First-principles data

[PBE0-D3(BJ)] gas-phase reaction BHF2 → BF2 + H: r(B-H), leaving ligand, reactant geometry = 1.190 Å, Wiberg-Mayer bond order to the leaving group (total) = 0.95, relaxed force constant (1/compliance constant) of the scissile bond = 394 N/m, net Bader charge on the leaving group in the reactant = -0.61 e, bond snapping energy (electronic, unrelaxed fragments) = 458 kJ mol⁻¹
[PBE0-D3(BJ)] gas-phase reaction BH2 → BH + H: r(B-H), leaving ligand, reactant geometry = 1.191 Å, Wiberg-Mayer bond order to the leaving group (total) = 1.00, relaxed force constant (1/compliance constant) of the scissile bond = 385 N/m, net Bader charge on the leaving group in the reactant = -0.64 e, bond snapping energy (electronic, unrelaxed fragments) = 383 kJ mol⁻¹